Calculated properties

Co3NiSe4S4 [C2/m] by HSE06 => mean density of states in a window of roughly ±0.4 eV centred on EF 0.342 states/eV per atom
Ag2LiSe4Ta [P-42m] by AM05 => frequency of the lowest Γ-point optical mode (negative values denote imaginary frequencies) 41.67 cm⁻¹
AlF6InSr [P312] by PBEsol => frequency of the lowest Γ-point optical mode (negative values denote imaginary frequencies) -31.22 cm⁻¹
Fe4GaIr2Si [P-4m2] by vdW-DF-cx => mean density of states in a window of roughly ±0.2 eV centred on EF 0.509 states/eV per atom, spin polarization near the Fermi level -25.15 %, maximum site-projected spin moment 2.787 μB
Br3Cs2Tl [Immm] by vdW-DF2 => Debye temperature derived from elastic moduli 115.2 K
TiTa2C [Cmmm] by PBEsol => frequency of the lowest Γ-point optical mode (negative values denote imaginary frequencies) 109.1 cm⁻¹
Ta2FeCu [P4/mmm], on the lattice of Hf2FeCu by HSE06 => total magnetic moment per atom 0.5 μ_B/atom
Ca2S4Si [P2_1/m] by HSE06 => mean atomic volume 22 Å³/atom
Ba2GaNbO6 [P4/mmm], -2.4% uniaxial strain along [100], other dimensions held by r2SCAN (remark: doubtful) => hole effective mass mh* harmonically averaged over directions 1.488 m_e
HfTa2N [P4/nmm] by r2SCAN => mean atomic volume 15 Å³/atom
LiLuSSe [C2/m] by TM (remark: doubtful) => hole effective mass mh* harmonically averaged over directions 0.483 m_e
Sc4Zn5Zr [P4/mmm] by PBEsol => formation enthalpy -0.4 eV atom⁻¹
V5InC2 [Immm] by r²SCAN+rVV10 => mean density of states in a window of roughly ±0.2 eV centred on EF 0.544 states/eV per atom
Br2GeSeSr4 [P2/m] by optB88-vdW => 589 nm reflectivity 27.20 %, refractive index n (λ = 589 nm) 2.702, k at 589 nm 1.068, refractive index n (λ = 193 nm) 1.881, k at 193 nm 1.301
NbSn4S8Se2 [P3m1], +4.5% shear strain between [11-20] and [0001] by r²SCAN+rVV10 => mean density of states in a window of roughly ±0.4 eV centred on EF 0.154 states/eV per atom, strain energy per atom 1.506 meV per atom, shear component of the stress tensor 0.460 GPa
N4NbTiV2 [P4/mmm], (110) biaxial strain, ε = +2% by PET-MAD-S 1.6 (machine-learned potential) => mean atomic volume 10 Å³/atom